DFT results

Within HSE06, neutral interstitial N in Hf2MoN3 (hafnium molybdenum nitride) (No. 187) (48-atom supercell, referenced to the pure elements) (remark: doubtful: it includes the strain energy of another functional's geometry) is found to have a formation energy of 1.62 eV.
Within LDA, Au on the Pd site (next to 3 Pb and 6 Yb) in intermetallic YbPdPb (No. 189) (x_Au = 11.1%) is found to have an electronic density of states near the Fermi level (within about 0.4 eV) of 0.498 states/eV per atom.
The (001) surface of YAu2 (I4/mmm) (13.4 Å film) was studied in HSE06 (remark: doubtful: it includes the strain energy of another functional's geometry), where its surface energy γ equals 1.37 J m-2.
La6NSe3S2 (No. 12) was studied in HSE06, where its electronic density of states near the Fermi level (within about 0.4 eV) equals 0.325 states/eV per atom.
The (1 1 0) surface of intermetallic Ag2Al (No. 15) (8.2 Å slab) was studied in r2SCAN (remark: doubtful: a label or description may not fit the structure that was computed), where its avg. NN distance rNN equals 2.641 Å, its height difference between the highest and lowest nuclei in the film equals 6.456 Å and its separation of the closest pair of atoms equals 2.580 Å.
Within HSE06, the (11-20) surface of intermetallic Ba6IrPt (No. 148) (11.4 Å slab) is found to have an electronic density of states near the Fermi level (within about 0.2 eV) of 0.792 states/eV per atom.
Within r2SCAN, Cs4BaSrCd2As4 (I-42m) is found to have a polycrystalline shear wave velocity of 1.427 km s⁻¹ and a ΘD (elastic) of 142.3 K.
Within HSE06, a neutral Ge vacancy (site 11 of 14) in SnGe7 (Pm) (32-atom cell, Ge-rich) (remark: doubtful: it includes the strain energy of another functional's geometry) is found to have a formation energy of 2.23 eV.
A 2D sheet of BiSb3Se4Te2 (No. 8) (layer count 1) was studied in HSE06+D3, where its computed VBM–CBM gap equals 1.36 eV.
Sb on the Hg site (next to 4 Te) in CdHg2STe2 (No. 44) (substitution level 1/10) was studied in PBEsol, where its energy of substitution equals 1.59 eV.
Nb5VMoMn (Amm2) was studied in r2SCAN, where its D_calc equals 8.557 g/cm3, its avg. NN distance rNN equals 2.718 Å, its a-axis length equals 3.169 Å, its b-axis length equals 6.341 Å, its c lattice constant equals 12.87 Å and its average bond length from Nb to its 14 closest atoms equals 2.948 Å.
Within HSE06, the (0 1 0) surface of Ge3SiC (No. 8) (3.7 Å slab) (remark: doubtful: it includes the strain energy of another functional's geometry) is found to have a surface energy γ of 0.75 J m-2.
A neutral interstitial Cu atom in Gd3AlO6 (gadolinium aluminum oxide) (No. 36) (cell size N_atoms = 40) was studied in PBEsol, where its computed widest gap in the density of states around EF equals 1.989 eV and its computed E_gap (HOMO-LUMO) equals 0.164 eV.
A neutral vacancy on the Ca sublattice in CaCrP2O7 (No. 2) (cell size N_atoms = 44) was studied in PBEsol (remark: not the ground state), where its net spin magnetic moment per cell equals 14 μ_B and its maximum site-projected spin moment equals 3.036 μ_B.
Within r2SCAN, ordered Mo0.5W0.5Rh2 (No. 2) is found to have an electronic density of states near the Fermi level (within about 0.4 eV) of 0.717 states/eV per atom and an energy of mixing ΔE_mix (reference states: MoRh2 and WRh2, both in space group Cmcm) of -0.232 meV per atom.
A (100) film of ScPd5Ag2 (about 8 Å thick ({110} on the underlying tetragonal axes)) was studied in PBEsol, where its E_vac − EF equals 4.63 eV.
Measurements on Ti2O3 (R-3c) find a band gap of 0.1 eV (α, approximate value). corundum-type titanium(III) oxide (No. 167) was studied in HSE06 (remark: doubtful), where its computed VBM–CBM gap equals 1.14 eV.
Within HLE17, Zr2NbAg (P4/mmm) is found to have an electronic density of states near the Fermi level (within about 0.2 eV) of 1.029 states/eV per atom and an average band velocity magnitude at EF of 2.946 10⁵ m/s.
La on the Sr site in Sr2IrPt3Ge4 (strontium iridium platinum germanide) (No. 21) (substitution level 1/6) was studied in PBEsol, where its electronic density of states near the Fermi level (within about 0.4 eV) equals 0.454 states/eV per atom.
The (11-20) surface of CoNiCu2 (P-6m2) (3.7 Å film) was studied in HISS (remark: doubtful: it includes the strain energy of another functional's geometry), where its surface energy γ equals 1.19 J m-2.
The (0 1 0) surface of HfAs (hafnium arsenide) (No. 63) (9.7 Å slab) was studied in PBEsol, where its E_vac − EF equals 4.44 eV.
Within MACE-MPA-0 (machine-learned potential), Mg2ZnN2 (magnesium zinc nitride) (No. 12) (remark: doubtful: it relaxed to a cell whose proportions differ from the given one's by over 8%) is found to have an incompressibility of 83 GPa.
The (11-20) surface of CaAg2S2 (calcium silver sulfide) (No. 164) (10.3 Å slab) was studied in HISS, where its electron affinity (EA) equals 3.20 eV.
Within PET-OMat-S (machine-learned potential), Ir on the Rh site in CaAgRhH6 (calcium silver rhodium hydride) (No. 216) (substitution level 1/4) is found to have an energy of substitution of -0.43 eV.
Within TM, intermetallic TaTi2Ni3Al18 (No. 5) is found to have an electronic density of states near the Fermi level (within about 0.4 eV) of 0.392 states/eV per atom.
The (1 0 0) surface of intermetallic FeRhCo2 (No. 119) (5.4 Å slab) was studied in PBEsol, where its net spin moment equals 1.85 μB per atom.
Within PBEsol, the (1 1 0) surface of intermetallic TaMoNiAl (No. 216) (6.5 Å slab) is found to have an E_vac − EF of 4.56 eV.
When CuInS2 (I-42d) is measured, the band gap is 1.53 eV (bulk). CuInS2 (Pna21) was studied in r2SCAN+D3(BJ), where its computed lowest direct band-gap energy E_dir equals 0.448 eV.
Within B1WC, a neutral vacancy on the Sb sublattice in BaSrAg2Sb2 (barium strontium silver antimonide) (No. 164) (cell size N_atoms = 24) (remark: doubtful) is found to have a net spin magnetic moment per cell of 0.500 μ_B and a maximum site-projected spin moment of 0.029 μ_B.
The (1 0 0) surface of intermetallic CaPdBi (No. 62) (7.4 Å slab) was studied in PET-OMat-S (machine-learned potential), where its surface energy γ equals 0.67 J m-2.
Measurements on bulk WS2 (3R, R3m) find a smallest direct gap of 2.06 eV (77 K, A exciton transition energy, exciton binding not added). A 2D sheet of rhombohedral tungsten disulfide (4-layer-thick film) was studied in r2SCAN+rVV10, where its computed lowest direct band-gap energy E_dir equals 1.788 eV.
Within evGW@r2SCAN, Bi2GeO5 (No. 36) is found to have an absorption edge at α = 10 μm⁻¹ of 5.363 eV, an optical reflectance for 589 nm light of 13.36 %, a RI at 589 nm of 2.152, a 589 nm extinction coefficient of 0.000, a RI at 193 nm of 2.971 and a 193 nm extinction coefficient of 1.187.